{"compound": "wurtzite GaN", "space_group": "P63mc", "system": "Pd on Ga's site", "method": "DD-RSH-CAM", "Pd–N nearest-neighbour bond length for charge +2 [Å]": 1.96, "magnitude of the Pd displacement from its lattice site for defect charge +2 [Å]": 0.06, "Pd–N nearest-neighbour bond length for charge +1 [Å]": 1.94, "magnitude of the Pd displacement from its lattice site for defect charge +1 [Å]": 0.03, "Pd–N nearest-neighbour bond length for charge 0 [Å]": 2.08, "magnitude of the Pd displacement from its lattice site for defect charge 0 [Å]": 0.01}
{"compound": "hexagonal BN", "system": "interstitial Pd atom", "method": "HSE06", "Pd–N nearest-neighbour bond length for charge +2 [Å]": 2.33, "Pd–N nearest-neighbour bond length for charge +1 [Å]": 2.12, "Pd–B nearest-neighbour bond length for charge 0 [Å]": 2.12, "Pd–B nearest-neighbour bond length for charge -2 [Å]": 2.14}